Calculated properties

Formula, Symmetry, System, Functional, Remark, Result
reaction SiCl4* → SiCl3* + Cl* on Si-terminated PtSi(011) (axes b < a < c) precovered with 5.1 Cl per nm², -, simulation cell of 1.58 nm² in the surface plane, optB88-vdW//rev-vdW-DF2, "the same calculation in rev-vdW-DF2 missed its lab check on clean surfaces' barriers; the surface itself rearranges; the layer rearranges into a higher form than its reference, and a lower one may exist; the barrier may be too high, as the path starts above the reactants' lowest state", reverse reaction barrier with respect to separately adsorbed products 0.77 eV
AlN, P63mc, "Na on Al's site at the threading screw (c-type) dislocation, Burgers vector [0001], line along [0001], lowest core structure found, one defect per 10.0 Å of line", DFT (r2SCAN), this method missed its lab check in Si, "Eb to the dislocation (Eb > 0 attractive), EF − E_VBM = 1.18 eV 5.52 eV; Eb to the dislocation (Eb > 0 attractive), EF − E_VBM = 3.33 eV 3.64 eV"
dissociation of adsorbed Rh(CO)₂ into adsorbed Rh(CO) and CO on mixed Al/Rh-terminated RhAl(110) precovered with 11.9 aluminum atoms per nm², -, simulation cell of 1.01 nm² in the surface plane, r2SCAN+rVV10//rev-vdW-DF2, "the same calculation in rev-vdW-DF2 missed its lab check on clean surfaces' barriers; the surface itself rearranges; the barrier may be too high, as the path starts above the reactants' lowest state", reverse reaction barrier with respect to separately adsorbed products 1.21 eV
ZnInGaO4, R3m, "V on Zn's site, ordered model, charge +3, no free-carrier scattering, 1e20 defects/cm³", r2SCAN + T-matrix and Boltzmann transport, "this method missed its lab check on dopants that give free carriers; the defect's scattering is probably a little low; the real, disordered material conducts heat much less well", mean phonon scattering rate at 0.5 THz due solely to defect-induced IFC changes 0.077 ns⁻¹; mean phonon scattering rate at 1 THz due solely to defect-induced IFC changes 1.9 ns⁻¹
dissociation of adsorbed Hf(NH₃)I₃ into adsorbed Hf(NH₂)I₃ and H on the Hf/N-terminated HfN(100) surface, -, -, rev-vdW-DF2, "this method missed its lab check; the barrier may be too low, as DFT didn't follow the whole path", activation barrier relative to the adsorbed reactant 0.38 eV
amorphous In-Ga-Zn oxide (In:Ga:Zn = 1:1:2), -, "O atom (bonded to 3 In and 1 Ga at 1.92 to 2.20 Å), defect-free, quenched sample 7", LAK on r2SCAN geometries, such values missed their lab check; a learned potential made the glass, ¹⁷O quadrupolar coupling constant C_Q -2.42 MHz
alpha-Ge, -, "B_Ge-Liᵢ associate, at the measured lattice, charge 0, C3v symmetry, local vibrational mode: the highest of 4, mainly a stretch of Ge-B", DFT (r2SCAN), may depend on the cell's size and k-points, harmonic isotope shift for ⁷Li → ⁶Li substitution at the defect Li site 2.3 cm-1; harmonic vibrational frequency shift on substituting ¹⁰B for the defect's ¹¹B 25.3 cm-1
the reaction Al(CH2CHCH2)Cl* → Al(CH2CHCH2)* + Cl* on Al-terminated NiAl(100), -, -, optB88-vdW//rev-vdW-DF2, this method puts whole depositions too far uphill, reaction energy with each species adsorbed separately -0.19 eV